Calculated properties

Within r2SCAN, MgBa2F6 in I4/mmm (+1.5% (001) biaxial strain, out-of-plane dimension fixed) is found to have an average nearest-neighbour interatomic distance of 2.256 Å, a minimum first-shell coordination distance d_min of Ba of 2.609 Å and a longest Ba bond length in the first coordination shell of 3.214 Å. Cs3Br2Cl in Cmcm was studied in PET-OMAD-S (machine-learned potential), where its polycrystalline shear modulus in the Voigt-Reuss-Hill approximation equals 4.88 GPa, its E_VRH equals 12.95 GPa, its maximum zone-centre vibrational frequency of the computational cell equals 108.6 cm⁻¹, its ΔE_mix vs. P63/mmc CsCl and P63/mmc CsBr equals 2.767 meV/atom, its Poisson's ratio (Voigt–Reuss–Hill average) equals 0.328 and its polycrystalline longitudinal sound velocity equals 2.265 km/s. Zn2Ag4CaSr5 in C2/m was studied in HSE12, where its volume equals 30.3 Å^3/atom. Within r2SCAN, Ti4PAsBiSb in P2/m (under biaxial strain of -1.5% in the (001) plane) (remark: without LO-TO splitting) is found to have a top zone-centre optical mode of 444 cm⁻¹.